Ti4MoWC4 (Pm), (001) in-plane biaxial strain of -1.5% | r2SCAN+rVV10 | computed band gap E_g: 0.00 eV
Sc3AlN4 (I4/mmm), pressure: 5 GPa | TASK (remark: doubtful: the run may have ended in a false, metastable or unconverged electronic or spin state) | computed band gap E_g: 1.19 eV